[r2SCAN shifted to the HSE06 gap] CaAsP (C2): calculated onset above band gap = 0.26 eV, onset of direct absorption at 10 per μm = 1.78 eV, direct absorption at 589 nm = 15 per μm, efficiency of an ideal solar cell 0.5 μm thick by direct absorption = 23.9 %
[r2SCAN+rVV10 shifted to the HSE06 gap] Nb₃TeI₄Cl₃ (P3m1): calculated onset above band gap = 0.01 eV, onset of direct absorption at 10 per μm = 1.80 eV, direct absorption at 589 nm = 2.1 per μm, efficiency of an ideal solar cell 0.5 μm thick by direct absorption = 30.4 %
[r2SCAN+rVV10 shifted to the HSE06 gap] CdZnTeSe (Cc): calculated onset above band gap = 0.11 eV, onset of direct absorption at 10 per μm = 3.11 eV, direct absorption at 589 nm = 3.2 per μm, efficiency of an ideal solar cell 0.5 μm thick by direct absorption = 24.0 %
[r2SCAN shifted to the HSE06 gap] SrGaPuO5 (C2/c): calculated onset above band gap = 0.19 eV, onset of direct absorption at 10 per μm = 3.56 eV, direct absorption at 589 nm = 0.00 per μm, efficiency of an ideal solar cell 0.5 μm thick by direct absorption = 5.5 %
[r2SCAN+U shifted to the HSE06 gap] Ag2ZnMnO4 (P2/m): calculated onset above band gap = 0.50 eV, onset of direct absorption at 10 per μm = 2.32 eV, direct absorption at 589 nm = 0.12 per μm, efficiency of an ideal solar cell 0.5 μm thick by direct absorption = 14.3 %
[r2SCAN+U shifted to the HSE06 gap] ZnV₃O₈ (Cm): calculated onset above band gap = 0.23 eV, onset of direct absorption at 10 per μm = 1.92 eV, efficiency of an ideal solar cell 0.5 μm thick by direct absorption = 21.0 %
[r2SCAN+rVV10 shifted to the HSE06 gap] molybdenum(VI) dichloride dioxide (Pmm2): calculated onset above band gap = 0.02 eV, onset of direct absorption at 10 per μm = 2.39 eV, direct absorption at 589 nm = 0.00 per μm, efficiency of an ideal solar cell 0.5 μm thick by direct absorption = 15.0 %
[r2SCAN shifted to the HSE06 gap + SOC] Ca₃BiP (C2/c): calculated onset above band gap = 0.19 eV, onset of direct absorption at 10 per μm = 1.89 eV, direct absorption at 589 nm = 18 per μm, efficiency of an ideal solar cell 0.5 μm thick by direct absorption = 29.4 %
[r2SCAN+rVV10 shifted to the HSE06 gap] AuNpCl₆ (P-1): calculated onset above band gap = 0.06 eV, onset of direct absorption at 10 per μm = 2.59 eV, direct absorption at 589 nm = 2.5 per μm, efficiency of an ideal solar cell 0.5 μm thick by direct absorption = 22.2 %
[r2SCAN+rVV10 shifted to the HSE06 gap] PdSiSeS₂ (C2/m): calculated onset above band gap = 0.29 eV, onset of direct absorption at 10 per μm = 2.74 eV, direct absorption at 589 nm = 0.00 per μm, efficiency of an ideal solar cell 0.5 μm thick by direct absorption = 10.7 %
[r2SCAN+rVV10 shifted to the HSE06 gap] USe₂Br₂ (P-1): calculated onset above band gap = 0.04 eV, onset of direct absorption at 10 per μm = 2.76 eV, direct absorption at 589 nm = 0.00 per μm, efficiency of an ideal solar cell 0.5 μm thick by direct absorption = 14.2 %
[r2SCAN shifted to the HSE06 gap] LiAg₂PaS₄ (P2/m): calculated onset above band gap = 0.29 eV, onset of direct absorption at 10 per μm = 2.26 eV, direct absorption at 589 nm = 7.0 per μm, efficiency of an ideal solar cell 0.5 μm thick by direct absorption = 24.3 %
[r2SCAN+U shifted to the HSE06 gap] Zn₂NiSeO₆ (C2/c): calculated onset above band gap = 0.84 eV, onset of direct absorption at 10 per μm = 4.08 eV, direct absorption at 589 nm = 0.00 per μm, efficiency of an ideal solar cell 0.5 μm thick by direct absorption = 2.3 %
[r2SCAN+rVV10 shifted to the HSE06 gap] NH4PH2Se2 (Cmme): calculated onset above band gap = 0.09 eV, onset of direct absorption at 10 per μm = 3.10 eV, direct absorption at 589 nm = 0.00 per μm, efficiency of an ideal solar cell 0.5 μm thick by direct absorption = 5.3 %
[r2SCAN+rVV10 shifted to the HSE06 gap] TlInBrCl (R3m): calculated onset above band gap = 0.25 eV, onset of direct absorption at 10 per μm = 2.92 eV, direct absorption at 589 nm = 0.00 per μm, efficiency of an ideal solar cell 0.5 μm thick by direct absorption = 11.9 %
[r2SCAN shifted to the HSE06 gap + SOC] Li₂PbSiSe₃S (Cm): calculated onset above band gap = 0.02 eV, onset of direct absorption at 10 per μm = 2.40 eV, direct absorption at 589 nm = 5.6 per μm, efficiency of an ideal solar cell 0.5 μm thick by direct absorption = 25.0 %
[r2SCAN shifted to the HSE06 gap] Li₂PuPN (I4/mcm): calculated onset above band gap = 0.04 eV, onset of direct absorption at 10 per μm = 1.41 eV, direct absorption at 589 nm = 31 per μm, efficiency of an ideal solar cell 0.5 μm thick by direct absorption = 23.8 %
[r2SCAN+rVV10 shifted to the HSE06 gap] BaAg₂SiTe₂Se₂ (Fmm2): calculated onset above band gap = 0.99 eV, onset of direct absorption at 10 per μm = 2.80 eV, direct absorption at 589 nm = 0.47 per μm, efficiency of an ideal solar cell 0.5 μm thick by direct absorption = 10.6 %
[r2SCAN+rVV10 shifted to the HSE06 gap] C₁₃H₁₀AgF₃N₄O₃S (P-1): calculated onset above band gap = 0.16 eV, onset of direct absorption at 10 per μm = 3.65 eV, direct absorption at 589 nm = 0.00 per μm, efficiency of an ideal solar cell 0.5 μm thick by direct absorption = 5.1 %
[r2SCAN+rVV10 shifted to the HSE06 gap] NaLi₂IrCl₈ (P-1): calculated onset above band gap = 0.00 eV, onset of direct absorption at 10 per μm = 0.63 eV, direct absorption at 589 nm = 11 per μm, efficiency of an ideal solar cell 0.5 μm thick by direct absorption = 19.3 %
[r2SCAN+rVV10 shifted to the HSE06 gap] LiBaP (P-6m2): calculated onset above band gap = 0.02 eV, onset of direct absorption at 10 per μm = 2.29 eV, direct absorption at 589 nm = 4.4 per μm, efficiency of an ideal solar cell 0.5 μm thick by direct absorption = 32.2 %
[r2SCAN+rVV10 shifted to the HSE06 gap] AgGa5Te8 (P-42m): calculated onset above band gap = 0.12 eV, onset of direct absorption at 10 per μm = 2.37 eV, direct absorption at 589 nm = 7.5 per μm, efficiency of an ideal solar cell 0.5 μm thick by direct absorption = 28.1 %
[r2SCAN+rVV10 shifted to the HSE06 gap] PdSe6Br2 (P-1): calculated onset above band gap = 0.38 eV, onset of direct absorption at 10 per μm = 2.55 eV, direct absorption at 589 nm = 3.3 per μm, efficiency of an ideal solar cell 0.5 μm thick by direct absorption = 20.3 %
[r2SCAN+rVV10 shifted to the HSE06 gap] Fr₂Rb₂OAt₂ (I4/mmm): calculated onset above band gap = 0.19 eV, onset of direct absorption at 10 per μm = 4.33 eV, direct absorption at 589 nm = 1.3 per μm, efficiency of an ideal solar cell 0.5 μm thick by direct absorption = 18.2 %
[r2SCAN+U+rVV10 shifted to the HSE06 gap] K₂CoBr₅ (I4mm): calculated onset above band gap = 0.02 eV, onset of direct absorption at 10 per μm = 0.72 eV, efficiency of an ideal solar cell 0.5 μm thick by direct absorption = 18.7 %
[r2SCAN shifted to the HSE06 gap] BaCaSn (P4/nmm): calculated onset above band gap = 0.03 eV, onset of direct absorption at 10 per μm = 1.48 eV, direct absorption at 589 nm = 47 per μm, efficiency of an ideal solar cell 0.5 μm thick by direct absorption = 20.3 %
[r2SCAN+U shifted to the HSE06 gap] Mo₂(PO₄)₃ (P1): calculated onset above band gap = 0.01 eV, onset of direct absorption at 10 per μm = 3.26 eV, direct absorption at 589 nm = 3.8 per μm, efficiency of an ideal solar cell 0.5 μm thick by direct absorption = 30.9 %
[r2SCAN+rVV10 shifted to the HSE06 gap] patrónite (vanadium tetrasulfide): calculated onset above band gap = 0.27 eV, onset of direct absorption at 10 per μm = 3.40 eV, direct absorption at 589 nm = 0.00 per μm, efficiency of an ideal solar cell 0.5 μm thick by direct absorption = 7.3 %
[r2SCAN+U shifted to the HSE06 gap] Mn3OF5 (P-1): calculated onset above band gap = 0.17 eV, onset of direct absorption at 10 per μm = 1.83 eV, direct absorption at 589 nm = 26 per μm, efficiency of an ideal solar cell 0.5 μm thick by direct absorption = 24.2 %
[r2SCAN+rVV10 shifted to the HSE06 gap] C₁₅H₉NO₂ (P-1): calculated onset above band gap = 0.00 eV, onset of direct absorption at 10 per μm = 2.63 eV, direct absorption at 589 nm = 6.7 per μm, efficiency of an ideal solar cell 0.5 μm thick by direct absorption = 29.9 %
[r2SCAN+rVV10 shifted to the HSE06 gap] KCrP₂Se₅S₂ (C2): calculated onset above band gap = 0.00 eV, onset of direct absorption at 10 per μm = 2.94 eV, direct absorption at 589 nm = 0.00 per μm, efficiency of an ideal solar cell 0.5 μm thick by direct absorption = 9.3 %
[r2SCAN shifted to the HSE06 gap] Cs3NaOs2O8 (P-3m1): calculated onset above band gap = 0.06 eV, onset of direct absorption at 10 per μm = 2.70 eV, direct absorption at 589 nm = 0.00 per μm, efficiency of an ideal solar cell 0.5 μm thick by direct absorption = 9.1 %